Calculated properties

InGa5PSb5 (P3m1)
functional: r2SCAN
lowest optical phonon at the zone centre (negative if imaginary): 28.08 cm⁻¹
mean lattice thermal conductivity at 300 K: 9.721 W/(m K)
lattice thermal conductivity across the c axis at 300 K: 11.33 W/(m K)
mean lattice thermal conductivity at 300 K with a single isotope of each element: 9.853 W/(m K)